Calculated properties

Crystal & Symmetry & Case & Functional & Remark & Result \\
\hline
CoInIrTi & F-43m & keeping the ScIrCoIn lattice & optB88-vdW+SOC & - & density of states within about 0.2 eV of the Fermi level 0.441 states/eV per atom; largest spin moment on one atom 1.042 μB; largest orbital moment on one atom, in size 0.019 μB \\
InGa5Sb6 & R3 & -2% biaxial strain in the (0001) plane & r2SCAN & without LO-TO splitting & top optical phonon 232 cm-1 \\